Simulation summary

Fe₁₁Si₅ (Pm3̄m), In replacing Fe (next to 3 Fe and 5 Si), 4.55% In substitution by GGA-PBEsol -> density of states within about 0.4 eV of the Fermi level 0.749 states/eV per atom, spin polarisation near the Fermi level 23.94 %, net spin moment of the cell 25.68 μB, largest spin moment on one atom 2.626 μB